Formula; System; Method; Remark; Result
the aqueous oxidation of the Si-Si bond of SiF3-SiH3 (a cluster model of silicon) by HO2⁻; 3 further explicit waters, etchant at 1 mol/L, an alternative to the lowest path found, multistep oxidation; DLPNO-CCSD(T)/CBS//B3LYP-D4 plus ωB97M-V/SMD solvation; this method missed its lab check; Gibbs energy barrier at 25 °C (largest rise from the reactants or any minimum reached first) 77.2 kJ/mol
aqueous cleavage of the Si-O bond of SiF3-OAs(OH)2 (a cluster model of arsenic-doped oxide) by HF with H3O⁺; microsolvated by 3 additional H2O, c(preassociated etchant) = 1 mol/L, associative path; PBE0-D3(BJ)/SMD//B3LYP-D4; this method missed its lab check; "Gibbs energy barrier at 25 °C (largest rise from the reactants or any minimum reached first) 33.3 kJ/mol; log10 of the Eyring rate per bond in s⁻¹ (25 °C, 1 mol/L of preassociated etchant) 7.0"
Si-N bond scission by aqueous HF in Si(NH2)3-NHSi(OH)3 (a model cluster for Si3N4); extra explicit waters: 3, etchant: 1 M, mechanism: associative; LC-ωPBE-D3(BJ)/SMD//B3LYP-D4; "this method missed its lab check; probably overstates the barrier, as another protonated group would leave first; ωB97M-V's Si-N barriers are far below those from measured etch rates"; "Gibbs energy barrier at 25 °C (largest rise from the reactants or any minimum reached first) 36.4 kJ/mol; log10 of the Eyring rate per bond in s⁻¹ (25 °C, 1 mol/L of etchant) 6.4"
aqueous cleavage of the Si-Si bond of SiF-Si at a corner of a ten-atom cage cut from silicon and capped with H, as on a (111) face (a cluster model of silicon) by HF; extra explicit waters: 3, etchant: 1 M, mechanism: associative; PBE0-D3(BJ)/SMD//B3LYP-D4; "this method missed its lab check; a lower path may exist"; "Gibbs energy barrier at 25 °C (largest rise from the reactants or any minimum reached first) 108.5 kJ/mol; log10 of the Eyring rate per bond in s⁻¹ (25 °C, 1 mol/L of etchant) -6.2"
aqueous-phase reaction of OH⁻ with Si(OH)3-SiH3 (Si cluster model) that breaks the Si-Si bond; extra explicit waters: 3, etchant: 1 M, mechanism: associative; r2SCAN-D4/SMD//B3LYP-D4; this method missed its lab check; "Gibbs energy barrier at 25 °C (largest rise from the reactants or any minimum reached first) 49.3 kJ/mol; log10 of the Eyring rate per bond in s⁻¹ (25 °C, 1 mol/L of etchant) 4.1"
the aqueous cleavage of the Si-O bond of Si(OSiH3)2(CH3)-OSiH3 (a cluster model of a low-k organosilicate) by OH⁻; 3 further explicit waters, etchant at 1 mol/L, associative path; r2SCAN-D4/SMD//B3LYP-D4; this method missed its lab check; "Gibbs energy barrier at 25 °C (largest rise from the reactants or any minimum reached first) 55.1 kJ/mol; log10 of the Eyring rate per bond in s⁻¹ (25 °C, 1 mol/L of etchant) 3.1"
aqueous cleavage of the Hf-O bond of Hf(OH)3-OZr(OH)3 (a cluster model of doped or mixed HfO2) by H2O2 (keeping its O-O bond); 3 additional explicit waters, etchant concentration 1 mol/L, via initial coordination of the entering group to the metal; ωB97M-V/C-PCM//B3LYP-D4; "this method missed its lab check; the metal has fewer neighbors than in many solids, so may react far more easily than its film; the metal may hold too few waters; ωB97M-V's barriers on metals are below measured ones; forms with a further bridge, which can be much lower, were left out"; "Gibbs energy barrier at 25 °C (largest rise from the reactants or any minimum reached first) 59.8 kJ/mol; log10 of the Eyring rate per bond in s⁻¹ (25 °C, 1 mol/L of etchant) 2.3"
aqueous cleavage of the Si-O bond of Si(OH)3-OAl(OH)3⁻ (a cluster model of a silicate of Al) by water; in pure water, 3 extra waters treated explicitly, associative pathway other than the most favorable one found; PBE0-D3(BJ)/SMD//B3LYP-D4; "this method missed its lab check; the metal has fewer neighbors than in many solids, so may react far more easily than its film; the metal may hold too few waters; forms with a further bridge, which can be much lower, were left out"; Gibbs energy barrier at 25 °C (largest rise from the reactants or any minimum reached first) 110.9 kJ/mol
the aqueous cleavage of the Si-O bond of Si(OH)3-OSi(OH)3 (a cluster model of SiO2) by OH⁻; 1 further explicit water, etchant at 1 mol/L, associative path; LC-ωPBE-D3(BJ)/SMD//B3LYP-D4; "this method missed its lab check; with so few waters the separated reactants lie too high, so the etchant seems too reactive"; "Gibbs energy barrier at 25 °C (largest rise from the reactants or any minimum reached first) 54.6 kJ/mol; log10 of the Eyring rate per bond in s⁻¹ (25 °C, 1 mol/L of etchant) 3.2"
Si–Ge bond cleavage in SiH2(GeH3)-GeH3 (SiGe cluster model) by HO2⁻ in aqueous solution with the anion's O–O bond left intact; extra explicit waters: 3, etchant: 1 M, mechanism: associative; LC-ωPBE-D3(BJ)/SMD//B3LYP-D4; "this method missed its lab check; ωB97M-V's barriers for Ge and SiGe are far above those from measured etch rates"; "Gibbs energy barrier at 25 °C (largest rise from the reactants or any minimum reached first) 61.0 kJ/mol; log10 of the Eyring rate per bond in s⁻¹ (25 °C, 1 mol/L of etchant) 2.1"
the aqueous cleavage of the In-N bond of In(OH)2(H2O)-NHIn(OH)2(H2O) (a cluster model of InN) by water; 3 further explicit waters, in pure water, hydrolysis; ωB97M-V/SMD//B3LYP-D4; "this method missed its lab check; the metal has fewer neighbors than in many solids, so may react far more easily than its film; the metal may hold too few waters; ωB97M-V's barriers on metals are below measured ones; forms with a further bridge, which can be much lower, were left out"; "Gibbs energy barrier at 25 °C (largest rise from the reactants or any minimum reached first) 58.5 kJ/mol; log10 of the Eyring rate per bond in s⁻¹ (25 °C, in pure water) 2.6"
the aqueous cleavage of the Ge-Si bond of Ge(SiH3)(OH)2-SiH3 (a cluster model of SiGe) by F⁻; 6 further explicit waters, etchant at 1 mol/L, an alternative to the lowest path found, associative path; r2SCAN-D4/SMD//B3LYP-D4; "this method missed its lab check; rough, as a constrained structure stands in for a saddle; ωB97M-V's barriers for Ge and SiGe are far above those from measured etch rates"; Gibbs energy barrier at 25 °C (largest rise from the reactants or any minimum reached first) 124.7 kJ/mol